First-principles data

[optB88-vdW//rev-vdW-DF2] decomposition of adsorbed CHNH2 to adsorbed CHNH and adsorbed H on the nitrogen-terminated (10-11) face of ε-TaN (remark: the same calculation in rev-vdW-DF2 missed its lab check): activation barrier from the adsorbed reactant = 0.79 eV
[r2SCAN+rVV10//rev-vdW-DF2] reaction CH2NH2* → CH2* + NH2* on Mo/Si-terminated tetragonal MoSi2(110) (remark: the same calculation in rev-vdW-DF2 missed its lab check): activation barrier from the adsorbed reactant = 1.26 eV
[rev-vdW-DF2] reaction Al(N(CH3)2)(Cp)* → Al(N(CH3)2)* + (Cp)* on Al-terminated θ-CuAl2(001) (remark: this method missed its lab check): activation barrier from the adsorbed reactant = 0.56 eV
[r2SCAN+rVV10//rev-vdW-DF2] the reaction SiCl2N(CH3)2* → N(CH3)2* + SiCl2* on Si/Ti-terminated C54-TiSi2(131) (axes a < b < c) (remark: the same calculation in rev-vdW-DF2 missed its lab check): activation barrier from the adsorbed reactant = 1.06 eV
[rev-vdW-DF2] reaction MoCp(CO)2* → Mo(CO)2* + (Cp)* on Mo(111) (remark: this method missed its lab check; DFT didn't follow the whole path): activation barrier from the adsorbed reactant = 1.31 eV
[optB88-vdW//rev-vdW-DF2] CHCC* fragmentation step giving CH* + C2* on a RhAl(110) slab with an Al/Rh mixed termination (remark: the same calculation in rev-vdW-DF2 missed its lab check): activation barrier from the adsorbed reactant = 1.44 eV
[RPBE//rev-vdW-DF2] the reaction cyclo[C(CH2CH3)CH2CH2CH2CH]* → cyclo[C(CH2CH3)CH2CH2CHCH]* + H* on Co(0001) (remark: the reactant is unbound in this method, so this means little): activation barrier from the adsorbed reactant = 0.40 eV
[optB88-vdW//rev-vdW-DF2] the reaction C2* → 2 C* on Si-terminated PtSi(011) (axes b < a < c) (remark: the same calculation in rev-vdW-DF2 missed its lab check; the surface itself rearranges): activation barrier from the adsorbed reactant = 2.56 eV
[optB88-vdW//rev-vdW-DF2] the reaction Ru(PhEt)(chd)* → Ru(PhEt)* + chd* on Ru(10-15), PhEt: ethylbenzene, chd: 1,3-cyclohexadiene (remark: the same calculation in rev-vdW-DF2 missed its lab check; a bond is so stretched that an adsorbate may be little more than its pieces): activation barrier from the adsorbed reactant = 0.54 eV
[rev-vdW-DF2] reaction Zr(CH3NCH2)(N(CH3)2)3* → Zr(N(CH3)2)3* + CH3NCH2* on Si-terminated ZrSi2(021) (axes c < a < b) (remark: this method missed its lab check): activation barrier from the adsorbed reactant = 1.29 eV
[r2SCAN+rVV10//rev-vdW-DF2] decomposition of surface-bound CH2 to surface-bound CH and H on Ir(111) with 3.9 coadsorbed C atoms per nm², slab cell with a surface area of 1.03 nm² (remark: the same calculation in rev-vdW-DF2 missed its lab check on clean surfaces' barriers; an adsorbed state may be short-lived; the search may have missed a lower arrangement of the layer; the top lies below the separated reactants or products): activation barrier from the adsorbed reactant = -0.01 eV
[optB88-vdW//rev-vdW-DF2] dissociation of CH3NC* into CH3* and CN* on Mo/N-terminated β-Mo2N(001) (remark: the same calculation in rev-vdW-DF2 missed its lab check): activation barrier from the adsorbed reactant = 1.29 eV